DFT results

According to DFT-r2SCAN, LaVS3 (space group Pnma) has a magnitude of C_Q(V) of 1.62 MHz and a V NQR frequency ν_NQR (highest line) of 0.316 MHz.
At the DFT-r2SCAN level, Pd9CuBi2 (space group P4/mmm) shows a magnitude of C_Q(Bi) of 11.6 MHz and a Bi NQR frequency ν_NQR (highest line) of 1.94 MHz.
At the DFT-r2SCAN level, melilite-type Sr2ZnGe2OS6 shows a magnitude of C_Q(Zn) of 2.80 MHz, a Zn NQR frequency ν_NQR (highest line) of 0.841 MHz, a main component V_zz of the EFG tensor at Ge of 7.40 ×10²¹ V/m², a quadrupole asymmetry parameter for germanium of 0.75, a magnitude of C_Q(Ge) of 35.1 MHz and a Ge NQR frequency ν_NQR (highest line) of 5.57 MHz.
At the DFT-r2SCAN level, Ti5AlGe3 (space group P6_3/mcm) shows a magnitude of C_Q(Al) of 1.64 MHz and an Al NQR frequency ν_NQR (highest line) of 0.491 MHz.
At the r2SCAN+rVV10 level, CsLiCeBr6 (space group P-31c) shows a magnitude of C_Q(Li) of 0.0090 MHz, a Li NQR frequency ν_NQR (highest line) of 0.0045 MHz, a main component V_zz of the EFG tensor at Ce of -0.26 ×10²¹ V/m², a quadrupole asymmetry parameter for cerium of 0.00, a main component V_zz of the EFG tensor at Br of 7.74 ×10²¹ V/m² and a quadrupole asymmetry parameter for bromine of 0.62.
According to r2SCAN+rVV10, MnCrS4 (space group C2/m) has a magnitude of C_Q(Cr) of 0.852 MHz and a Cr NQR frequency ν_NQR (highest line) of 0.488 MHz.
According to DFT-r2SCAN, Ba2InGa2 (space group C2/c) has a magnitude of C_Q(In) of 157 MHz, an In NQR frequency ν_NQR (highest line) of 25.9 MHz, a main component V_zz of the EFG tensor at Ga of -3.44 ×10²¹ V/m², a quadrupole asymmetry parameter for gallium of 0.33, a magnitude of C_Q(Ga) of 14.2 MHz and a Ga NQR frequency ν_NQR (highest line) of 7.24 MHz.
According to DFT-r2SCAN, NbV4In (space group F-43m) has a magnitude of C_Q(V) of 3.49 MHz, a V NQR frequency ν_NQR (highest line) of 0.747 MHz and a main component V_zz of the EFG tensor at In of -0.03 ×10²¹ V/m².
According to DFT-r2SCAN, PrOBr (space group P4/nmm) has a magnitude of C_Q(Br) of 31.8 MHz and a Br NQR frequency ν_NQR (highest line) of 15.9 MHz.
At the DFT-r2SCAN level, Co2NiGa8 (space group Cmmm) shows a magnitude of C_Q(Ni) of 13.5 MHz and a Ni NQR frequency ν_NQR (highest line) of 7.52 MHz.
According to r2SCAN+rVV10, Ruddlesden–Popper Cs2SnI2Cl2 (space group I4/mmm) has a magnitude of C_Q(Cl) of 19.8 MHz and a Cl NQR frequency ν_NQR (highest line) of 9.96 MHz.
According to DFT-r2SCAN, V4Ni2N (space group Fd-3m) has a magnitude of C_Q(N) of 0.113 MHz and a N NQR frequency ν_NQR (highest line) of 0.089 MHz.
According to DFT-r2SCAN, Cs2AlTe3O12 (space group R-3m) has a magnitude of C_Q(Al) of 1.29 MHz, an Al NQR frequency ν_NQR (highest line) of 0.386 MHz, a main component V_zz of the EFG tensor at Te of -20.2 ×10²¹ V/m² and a quadrupole asymmetry parameter for tellurium of 0.21.
At the DFT-r2SCAN level, BaSbTeO6 (space group P312) shows a magnitude of C_Q(O) of 5.89 MHz and an O NQR frequency ν_NQR (highest line) of 1.63 MHz.
At the DFT-r2SCAN level, TaRu (space group Cmmm) shows a magnitude of C_Q(Ru) of 19.5 MHz and a Ru NQR frequency ν_NQR (highest line) of 5.79 MHz.
At the DFT-r2SCAN level, HfPdIn (space group P-62c) shows a magnitude of C_Q(In) of 123 MHz and an In NQR frequency ν_NQR (highest line) of 19.6 MHz.